Simulation summary

Task: estimate the r2SCAN result for an orthorhombic RuAsN(100) slab (Pmn2₁, No. 31) (film 7.1 angstroms in thickness) (remark: doubtful: it includes the strain energy of another functional's geometry).
Answer: surface energy per unit area 1.58 J/m^2

Task: estimate the PBEsol result for an orthorhombic BiPO₄(001) slab (Cmcm, No. 63) (film 10.8 angstroms in thickness).
Answer: surface energy per unit area 0.36 J/m^2

Task: estimate the MACE-MPA-0 (machine-learned potential) result for a MgO(110) slab (film 8.8 angstroms in thickness).
Answer: surface energy per unit area 2.01 J/m^2
Measurements on MgO (Fm-3m) find a mean surface energy of 1 J/m² (298 K, in vacuum or inert gas).

Q: What does PBEsol give for a tetragonal Ta₃Ga₂(100) slab (P4/mbm, No. 127) (film 3.4 angstroms in thickness)?
A: The surface energy per unit area is 2.74 J/m^2.

Task: estimate the MACE-MPA-0 (machine-learned potential) result for a tetragonal MoGeSi(110) slab (I4mm, No. 107) (film 4.6 angstroms in thickness).
Answer: surface energy per unit area 1.55 J/m^2

Q: What does LDA give for an orthorhombic W₂MoSi₆(001) slab (C222, No. 21) (film 13.1 angstroms in thickness)?
A: The surface energy per unit area is 2.33 J/m^2.

Task: estimate the PET-OMAD-S (machine-learned potential) result for the (010) surface of Na2S (Pnma) (4.3 Å film).
Answer: surface energy per unit area 0.35 J/m^2

Q: What does PET-OMat-S (machine-learned potential) give for a rhombohedral AgGaNBr(112̄0) slab (R3m, No. 160) (film 5.0 angstroms in thickness)?
A: The surface energy per unit area is 0.45 J/m^2.